Calculated properties

With PBEsol on HSE06 geometries, we obtain for the C–Ga complex (CO–GaAl) in alpha-aluminum(III) oxide (charge 0, spin 1, about C1 symmetry, nucleus: Al with 5 O at 1.85 to 1.99 Å and 1 C at 1.94 Å, 1.94 Å from the atom with the most spin) an e²qQ/h of ²⁷Al of -9.55 MHz and a spin density integrated over the atom's Voronoi cell of 0.036 electrons.

Calculations on an In atom (bonded to 6 O; 3.39 Å from the defect) at an O vacancy holding one H (charge -1; as H on metal; the missing O was bonded to 1 In and 2 Ga; nearest metals Ga at 1.8 Å, Ga at 2.0 Å, In at 2.4 Å, Ga at 2.8 Å and In at 3.1 Å) in a-In-Ga-O (cation ratio In:Ga = 2:1) with DFT-r2SCAN (remark: not checked against measurements; a learned potential made the glass; it may ionize in a larger cell; metals trap two of the electrons, and in HSE06 such forms are almost never as stable as charge +1; without the cell's charged background, about 0.2 eV higher per unit of positive charge; with the core hole its sign may differ) yield a ΔE_B(In 1s, initial state) with respect to the pristine-film In average of 0.07 eV and a defect-induced initial-state shift in the In 1s binding energy of the same atom of -0.11 eV.

With ωB97M-V/SMD//B3LYP-D4, we obtain for the reaction in which Br2 in water oxidizes the zinc–sulfur bond of the ZnS model cluster Zn(OH)(H2O)2-SH (explicit solvation by 3 extra waters, 1 molar etchant, oxidation in more than one elementary step) (remark: this method missed its lab check; includes the metal's uptake of water; the metal may hold too few waters) a reactant complex (RC) electronic energy relative to infinitely separated reactants of -67.4 kJ/mol, an electronic energy ΔE of the first TS (formation of the sulfur-bromine bond) with the isolated reactants as zero of -59.4 kJ/mol, an electronic energy of the first intermediate relative to the separated reactants (with the bond whole and no new group other than water on the metal) of -98.7 kJ/mol, a ΔE_TS2 vs. isolated reactants, Br-Br scission + 2 H transfers of -95.5 kJ/mol, an electronic energy of the second intermediate relative to the separated reactants (with the bond whole and no new group other than water on the metal after the oxidant has split) of -231.3 kJ/mol and an electronic energy of the third intermediate relative to the separated reactants (with the bond whole and a new group other than water on the metal after the oxidant has split) of -256.6 kJ/mol.

Calculations on the reaction Sb(CH3)3(g) → Sb(CH3)2* + CH3* (dissociative adsorption) at the two atoms of one dimer (bare Ge and bare Ge) on Ge(001)-(2×1):H surface, apart from the reacting sites (2.56 nm² surface cell) with transition-state theory on RPBE//r²SCAN+rVV10 (remark: r2SCAN+rVV10 missed its lab check on barriers; one fragment hasn't reached its own site) yield a lg(r/s⁻¹) per free surface site, gas → TS, 1 Torr, 300 °C of -9.3, a lg(r/s⁻¹) per free surface site, gas → TS, 1 Torr, 400 °C of -7.8, a lg(r/s⁻¹) per free surface site, gas → TS, 1 Torr, 500 °C of -6.7, a log10 of the rate coefficient in s⁻¹ for crossing the barrier out of the adsorbed state at 300 °C of -0.2, a log10 of the rate coefficient in s⁻¹ for crossing the barrier out of the adsorbed state at 400 °C of 1.7 and a log10 of the rate coefficient in s⁻¹ for crossing the barrier out of the adsorbed state at 500 °C of 3.1.

Calculations on thermal ALD of Ni2Si on Ni-terminated δ-Ni2Si(100) (axes b < a < c) from NiCp2, then SiCl4, then H2 (doses: 10 Pa for 2 s then 100 Pa for 10 s then 100 Pa for 10 s, with 5 s purges) with a mean-field microkinetic model on r²SCAN+rVV10//rev-vdW-DF2 (worse than guessing on published processes) (remark: this model missed its lab check; the model has no sink for the precursor's carbon, so any that stays limits growth; no growth of Ni2Si; that may be false, as this functional puts deposition too far uphill; not yet steady) yield a net Ni growth per cycle at 100 °C of 0.012 atoms/nm² and a net Si growth per cycle at 100 °C of 0.016 atoms/nm².

With harmonic transition-state theory on r²SCAN+rVV10//rev-vdW-DF2, we obtain for the reaction Ru(CH3)Cp(CO)2* + H* → Ru(CH3)(CO)2* + CpH* on Ru(0001) precovered with 10.1 H per nm² (surface cell area 1.59 nm²) (remark: the same calculation in rev-vdW-DF2 missed its lab check on clean surfaces' barriers; the layer rearranges into a higher form than its reference, and a lower one may exist; the search may have missed a lower arrangement of the layer; the path may rise further; only an estimate, as no saddle converged; may be too fast, as any rise to the separated fragments isn't counted) a log10 of the forward rate constant in site⁻¹ s⁻¹ at 200 °C and unit coverages of -16.3, a log10 of the forward rate constant in site⁻¹ s⁻¹ at 300 °C and unit coverages of -10.9 and a log10 of the forward rate constant in site⁻¹ s⁻¹ at 400 °C and unit coverages of -7.0.

Calculations on a Si atom (bonded to 3 Si at 2.35 to 2.43 Å and 1 Hf at 3.15 Å; 0.0 Å from the defect's centre; 0.3 Å into the Si from the interface) at a Si dangling bond (backed by three Si) (charge -1; 0.3 Å into the Si from the interface) in a stack of HfO2/Si(001) with HSE06 ΔSCF (remark: atoms' shifts narrowly missed their lab check; one small model of the interface; the frozen core made Si's shifts 12% too large in test molecules) yield a Si 2p binding energy shift with respect to the average in the interior of defect-free silicon of -0.88 eV.

With rev-vdW-DF2 with spin-orbit coupling, we obtain for an AbC AbC-stacked parallel MgBr2-on-ZrSe2 heterobilayer (stacking order: bottom → top, anions: uppercase, in-plane lattices: strained to match) (remark: not checked against measurements) a VBM at Γ relative to the vacuum level above of -5.507 eV, a proportion of the valence-band-edge state localised in layer 1 from the bottom of 100 %, a proportion of the valence-band-edge state localised in layer 2 from the bottom of 0.00 %, a conduction band edge at M with respect to the vacuum level above the slab of -5.177 eV, a projected weight of the lowest-energy conduction band state on layer 1 from the bottom of 100 % and a projected weight of the lowest-energy conduction band state on layer 2 from the bottom of 0.00 %.

With harmonic transition-state theory on rev-vdW-DF2, we obtain for H2O* + I* → HI* + OH* on Si-terminated Mo5Si3(110) (remark: this method missed its lab check on barriers) a log10 of the forward rate constant in site⁻¹ s⁻¹ at 200 °C and unit coverages of 2.0, a log10 of the forward rate constant in site⁻¹ s⁻¹ at 300 °C and unit coverages of 3.8, a log10 of the forward rate constant in site⁻¹ s⁻¹ at 400 °C and unit coverages of 5.1 and a log10(k_rev/s⁻¹) at 300 °C, per site at unit coverages of 11.7.

With PBEsol ΔSCF on r²SCAN+rVV10 geometries, we obtain for a surface Hf atom (bonded to 6 O; 0.8 Å below the adsorbate-free surface's top heavy atom) beside intact adsorbed iPrOH on bare, unpassivated (001) surface of the monoclinic polymorph of HfO2 (θ = 0.95 nm⁻²) (remark: its lab check passed, but had no case like this; the surface is metastable, as it has a lower form; at best metastable, as a reacted form is lower; a bond of the surface opens; less sure for a transition metal in a compound) a Hf 4f7/2 CLS relative to the substrate component of -0.15 eV.

With DFT-r2SCAN, we obtain for a Ga atom (bonded to 4 O; 3.95 Å from the defect) at an O vacancy holding one H (charge -1; as H on metal; the missing O was bonded to 3 In and 1 Ga; nearest metals In at 1.6 Å, Ga at 1.7 Å, In at 2.4 Å, In at 2.4 Å and Ga at 3.6 Å) in a-In-Ga-O (cation ratio In:Ga = 1:1) (remark: such values missed their lab check; a learned potential made the glass; metals trap two of the electrons, and in HSE06 such forms are almost never as stable as charge +1) a NQCC C_Q for Ga-71 of 16.3 MHz and an electric field gradient asymmetry parameter of 0.76.

Calculations on a free-standing 0.44 nm thick (10-10) film of tantalum heminitride (Ta2N) (space group P-3m1) (5-layer slab, Ta-terminated on both sides, outermost Ta–Ta interlayer spacing 0.89 Å before relaxation, transport along [1-210] at 300 K) with PBEsol on rescaled r²SCAN geometries (remark: not checked against measurements) yield a width-normalized ballistic conductance of 7.61 G₀/nm, a specific ballistic conductance G_b/A of 1.33 ×10¹⁵ S/m², a (G_bal/A)/(G_bal/A)_bulk of 1.93 and a conductivity relative to bulk at the same constant relaxation time of 1.27.

With HSE06 + one-dimensional multiphonon theory, we obtain for a substitutional Mn impurity at the B site (MnB) in cubic boron nitride (total spin moment of 2 μB in the +2 charge state and 1 μB in the +1 charge state) (remark: other routes probably dominate; such values missed their lab check badly, and real capture can be far faster) a direct multiphonon hole capture cross-section at 300 K, charge state +1 of 3.8e-22 cm², a direct multiphonon hole capture cross-section at 150 K, charge state +1 of 4.6e-23 cm², a direct multiphonon hole capture cross-section at 450 K, charge state +1 of 9.9e-22 cm², a direct multiphonon hole capture coefficient at 300 K for the defect in charge state +1 of 4.4e-15 cm³/s and an E_a of the hole-capture cross-section σ_p(T) around 300 K (initial charge state q = +1) of 0.07 eV.

With binary-encounter-Bethe (BEB) theory on Hartree-Fock orbitals with an ωB97M-V threshold, we obtain for gaseous La(NH2)(NEtMe)2 (name: amidobis(ethylmethylamido)lanthanum) (remark: not checked against measurements) a Maxwellian-averaged ionization rate coefficient at an electron temperature of 2 eV of 1.4e-15 m³/s, a Maxwellian-averaged ionization rate coefficient at an electron temperature of 3 eV of 8.2e-15 m³/s, a Maxwellian-averaged ionization rate coefficient at an electron temperature of 5 eV of 4.4e-14 m³/s and a Maxwellian-averaged ionization rate coefficient at an electron temperature of 10 eV of 2.1e-13 m³/s.

With DFT-r2SCAN, we obtain for the As–B complex (AsSi–BSi) in 4H-carborundum (4H polytype, charge 0, on the Si site with 4 C at 1.88 to 1.89 Å and the Si site with 4 C at 1.89 to 1.90 Å, atom: C with 1 B at 1.77 Å, 2 Si at 1.90 to 1.91 Å and 1 As at 1.93 Å, 1.8 Å from the defect) a ground-state Bader charge of C of -2.07 e and a defect-induced change in the Bader charge on carbon of 0.66 e.

With ωB97M-V/SMD//B3LYP-D4, we obtain for the first transition state for aqueous cleavage of the Y-O bond in YF2(H2O)-OY(OH)2(H2O), a cluster model of Y2O3, by H2O2 with its O-O bond intact (3 further explicit waters, etchant at 1 mol/L, a path on which the metal first binds the new group; at this point: Y-O forms) a Wiberg bond index (WBI) for the Y-O bond to the departing group of 0.46, an intrinsic atomic orbital partial charge on the central yttrium atom of 1.53 e, an IAO atomic charge on the departing O atom of -0.84 e and a bond order (Wiberg) of the nascent Y–O bond of 0.10.

With r²SCAN+rVV10, we obtain for the etch reaction SnF4(s) + Htfac(g) → SnF3(tfac)(g) + HF(g) (tfac = trifluoroacetylacetonate) of SnF4 bulk phase (space group I4/mmm) an energy of the overall reaction per atom removed of 1.80 eV.

With transition-state theory on rev-vdW-DF2//r²SCAN+rVV10, we obtain for the reaction Zn(C2H5)2(g) → ZnC2H5* + C2H5* (dissociative adsorption) at the two atoms of one dimer (bare As and bare As) on clean β2(2×4) reconstruction of InAs(001) (dimer of the uppermost layer, lateral cell area of 2.96 nm²) (remark: r2SCAN+rVV10 missed its lab check on barriers; a lower path may exist) a log10 of the rate coefficient in s⁻¹ for crossing the barrier out of the adsorbed state at 400 °C of 2.3, a log10 of the rate coefficient in s⁻¹ for crossing the barrier out of the adsorbed state at 550 °C of 4.2 and a log10 of the rate coefficient in s⁻¹ for crossing the barrier out of the adsorbed state at 700 °C of 5.6.

Calculations on the dissociation of adsorbed SiH(CH3)3 into adsorbed Si(CH3)3 and H on CH3-precovered Mo(110) (7.1 CH3 per nm²) (surface cell area 1.12 nm²) with optB88-vdW//rev-vdW-DF2 (remark: the same calculation in rev-vdW-DF2 missed its lab check on clean surfaces' barriers; any barrier to entering the layer is left out) yield a transition-state energy relative to the gas-phase reactant of 0.17 eV.

With DFT-HSE06, we obtain for the F–Sn complex (FO–SnSi) in low quartz (silicon(IV) oxide) (minimum-energy configuration at every charge state) (remark: the supercell may bias an open shell's anisotropy; not checked against measurements) a formation energy relative to the unstrained crystal at -1.5% hydrostatic volume strain, defect charge 0 of 100 meV, a formation energy relative to the unstrained crystal at +1.5% hydrostatic volume strain, defect charge 0 of -99 meV, a strain-induced shift in formation energy under -2% in-plane biaxial strain on (001), charge state q = 0 of 238 meV, a strain-induced shift in formation energy under +2% in-plane biaxial strain on (001), charge state q = 0 of -260 meV, a ΔE_form (-1% strain, uniaxial stress ∥ [100], q = 0, most stable orientation) of 34 meV and a ΔE_form (+1% strain, uniaxial stress ∥ [100], q = 0, most stable orientation) of -85 meV.

Calculations on 1L-PtS2 on polar 1L-Al2Te3 (α-In2Se3 type) (2×2 top layer, 30° interlayer rotation, √3×√3 polar bottom layer strained to fit, its intrinsic dipole pointing to PtS2 above its fourfold side) with HSE06 on r²SCAN+rVV10 geometries (remark: not checked against measurements) yield a conduction band offset of PtS2 relative to the polar layer of -1.158 eV and a PtS2 conduction band edge position versus the vacuum level outside the polar layer's bottom surface of -5.681 eV.

Calculations on an O atom (bonded to 2 Ga and 2 Zn; to 1 Ga and 2 Zn without the defect; 3.30 Å from the defect) at interstitial H (charge +1; as a hydroxyl; nearest metals Ga at 2.3 Å, In at 2.5 Å, In at 2.5 Å, Ga at 2.6 Å and Ga at 2.8 Å) in amorphous InGaZnO_x (In/Ga/Zn molar ratio 1/4/1) with DFT-r2SCAN (remark: such values missed their lab check; a learned potential made the glass; the sign means little, as η is near 1) yield a C_Q (e²qQ/h) of ¹⁷O of -3.23 MHz and an electric field gradient asymmetry parameter of 0.93.

With LAK on r²SCAN geometries, we obtain for a Ga atom (bonded to 4 O; 3.62 Å from the defect) at an O vacancy (charge 0; the missing O was bonded to 1 In and 3 Zn; nearest metals Zn at 1.5 Å, Zn at 1.6 Å, Zn at 1.6 Å, In at 2.4 Å and Zn at 3.6 Å) in amorphous In-Ga-Zn oxide (In:Ga:Zn = 1:1:4) (remark: such values missed their lab check; a learned potential made the glass; the sign means little, as η is near 1) a NQCC C_Q for Ga-71 of 10.4 MHz.

With rev-vdW-DF2, we obtain for the reaction HfCp2Cl* → HfCp2* + Cl* on Hf/N-terminated HfN(100) a transition-state Hf–Cl bond length for the bond being broken of 3.31 angstrom, an imaginary frequency of the transition state (magnitude, rigid slab) of 78 cm⁻¹, a net QTAIM charge on the adsorbate in the transition state of -1.17 e and a ΔZPE‡ (forward) of 0.02 eV.